## Sr2Ni3RhAs4 (P-4m2, tetragonal)
r²SCAN results
mean Bader basin volume (Sr): 16.9 Å³
mean Bader basin volume (Ni): 13.9 Å³
mean Bader basin volume (Rh): 19.1 Å³
mean Bader basin volume (As): 20.3 Å³

## CaPt2O4 (P4_2/mmc, tetragonal)
r²SCAN results
elastic constant (C11): 132 GPa
elastic constant (C12): 37.2 GPa
elastic constant (C13): 60.4 GPa
elastic constant (C33): 344 GPa
elastic constant (C44): 41.2 GPa
elastic constant (C66): 21.6 GPa